BiVO<sub>2</sub>Se<sub>2</sub> (#65) was studied in optB88-vdW, where its density of electronic states g(E) within roughly 0.2 eV on either side of the Fermi level equals 0.554 states/eV per atom, its degree of spin polarisation around E<sub>F</sub> equals 30.15 % and its maximum spin magnetic moment on a single atom equals 0.849 μ_B.
Within LDA, Na5LiS6 (Amm2) (-2.25% biaxial strain in the (001) plane, other dimensions held) is found to have a hole eff. mass (directional harmonic avg.) of 0.915 mₑ.
Within AM05, AgAu<sub>3</sub>S<sub>8</sub> (#38) is found to have a density of electronic states g(E) within roughly 0.4 eV on either side of the Fermi level of 0.321 states/eV per atom.
Within r2SCAN+rVV10, Ba<sub>2</sub>TiSnO<sub>6</sub> (#123) (ε_[001] = +1%, uniaxial) is found to have a m<sub>e</sub>* of 0.39 mₑ.
Within GGA-PBE, CsRbCd2F6 (Fm-3m) is found to have a unit-cell edge length a of 9.066 Å, a crystal density of 4.967 g/cm^3, a mean nearest-neighbor separation of 2.454 Å, a smallest first-neighbour distance of fluorine of 2.266 Å and a d<sub>max</sub> from F to its first coordination shell of 2.266 Å.
Within r²SCAN, ordered In<sub>0.4</sub>Ga<sub>0.6</sub>P<sub>0.8</sub>As<sub>0.2</sub> (#44) is found to have a hole eff. mass (directional harmonic avg.) of 0.170 mₑ.
Within PET-OMat-S (machine-learned potential), CaBiI (#69) is found to have a lowest zone-centre optic mode frequency (negative when imaginary) of 25.92 cm-1.
In experiments on CuSO4 (chalcocyanite, Pnma), the formation enthalpy is -184.36 kcal/mol. Within SevenNet-l3i5 (machine-learned potential), copper(II) sulfate (#31) is found to have a ΔE<sub>f</sub> of -1.0 eV/atom.
Pd<sub>3</sub>NiGe<sub>2</sub>Si<sub>2</sub> (#6) (under biaxial strain of +1% in the (001) plane) was studied in MACE-MPA-0 (machine-learned potential), where its strain energy per atom equals 1.579 meV per atom and its avg. in-plane stress (+ = tension) equals 1.680 GPa.
As measured, BiF3 (Fm-3m) has a formation enthalpy of -904 kJ/mol (cubic). Within r²SCAN, cubic bismuth fluoride is found to have a ΔE<sub>f</sub> of -2.4 eV/atom.
Within MEAM (force field), Ni2Cu (I4/mmm) (+2% biaxial strain in the (001) plane) is found to have a V/N of 11 A^3/atom.
Measurements on WO3 (monoclinic, P21/c) find a formation enthalpy of -842.7 kJ/mol (298 K). Within WC, tungsten(VI) oxide (#14) (remark: doubtful: it includes the strain energy of another functional's geometry) is found to have a ΔE<sub>f</sub> of -2.2 eV/atom.